Formula & Space group & Case & Functional & Remark & Result \\
\hline
ordered MgScMo$_{0.5}$W$_{0.5}$O$_4$ & C2/m, No. 12 & under 5 GPa pressure & PBEsol & not the ground state & cell volume per atom 11 Å3/atom \\
Li2MgCdBiSb & Pmm2 & - & PBEsol & - & θ$_D$ from elastic constants 233.6 K \\